Si(100)-(2×1) with the dangling bond of every dimer atom saturated by one F, surface Si atom (bonded to F and 3 Si, and to N of the adsorbate; 1.2 Å below the adsorbate-free surface's top heavy atom) beside intact adsorbed HfCp(NMe2)3, coverage 0.85 per nm² by r2SCAN+rVV10 (remark: partly dissociated, with a bond stretched by over 18%; at best metastable, as a reacted form is lower) -> r(Si-F) 1.91 Å, shortest Si–Si bond length 2.38 Å, length of the longest silicon–silicon bond 2.50 Å, substrate–adsorbate bond distance d(Si–N) 1.85 Å